Simulation summary

When the P_Se defect in freestanding single-layer 2H-WSe₂ at −2% biaxial strain is calculated with dielectric-dependent range-separated hybrid r2SCAN (remark: depends on the cell's size; such values missed their lab check), the acceptor level (0/-) above Ev is 0.81 eV, the acceptor level (0/-) below Ec is 1.86 eV and the position of the 0/-1 defect transition level relative to E_vac is -4.89 eV.

We ran LAK ΔSCF on r2SCAN geometries on a Ga atom (with a share of the trapped electrons; neighbours O at 1.89, 1.94 and 2.01 Å; nearest metal Zn at 2.47 Å; 1.8 Å from the defect) at an O vacancy holding one H (charge -1; as H on metal; the missing O was bonded to 1 In, 1 Ga and 1 Zn; nearest metals Zn at 1.5 Å, Ga at 1.8 Å, In at 2.0 Å, Ga at 2.7 Å and Zn at 3.5 Å) in amorphous In-Ga-Zn oxide (In:Ga:Zn = 2:1:1) (remark: not checked against measurements; a learned potential made the glass; the structure isn't a minimum in HSE06; it may ionize in a larger cell; metals trap two of the electrons, and in HSE06 such forms are almost never as stable as charge +1; without the cell's charged background, about 0.2 eV higher per unit of positive charge) and found that its Ga 2p core-level binding energy shift relative to the Ga average in the defect-free film is -0.40 eV.